First-principles data

An O atom (neighbours Ga at 1.81 Å (which has 4 O), Ga at 1.86 Å (4 O)) in a-In–Ga–Zn–O with cation ratio In:Ga:Zn = 1:2:1 (quenched sample no. 8, free of defects, convolved with a 1 eV broadening function, energies calibrated on the observed peak of ZnO) was studied in LAK with a full core hole on r²SCAN geometries (remark: such values missed their lab check; a learned potential made the glass), where its E_onset (O K-edge, σ = 0.25 Mb) equals 531.82 eV, its center of mass of the O K-edge XAS spectrum between 528 and 548 eV equals 538.58 eV, its O K-edge XAS peak position (1st of 2 peaks) equals 535.2 eV and its photon energy of O K-edge absorption peak 2 of 2 equals 538.5 eV.